Calculated properties

When interstitial N in a stack of amorphous HfO2 between TiN(111) electrodes with 5.2 more O per nm² (1.6 Å from the electrode's outer plane at interface 1, 8.6×10¹³ per cm²) is calculated with LAK (remark: one site in one model; the defect moves or rebonds away from this site), the electron transfer to the electrode from the defect (QTAIM/Bader), number of electrons is -0.46 and the Bader partial charge of N is -1.84 e.